formula	symmetry	system	theory	remark	A_iso(³¹P) [MHz]	b(³¹P) (A∥ = a + 2b) [MHz]
zinc-blende GaP	F-43m	phosphorus–gallium divacancy (V_P–V_Ga), charge +1, spin 1/2, about Cs symmetry, nucleus: P with 4 Ga at 2.36 to 2.38 Å, 3.84 Å from the atom with the most spin	DD-PBE0 on HSE06 geometries	the isotropic part lacks core polarization	27.3	16.5
zinc-blende InP	F-43m	vacancy of In next to a vacancy of P, charge +1, spin 1/2, about Cs symmetry, nucleus: P with 3 In at 2.55 to 2.56 Å, with the most spin	r2SCAN on HSE06 geometries	the isotropic part lacks core polarization	370	216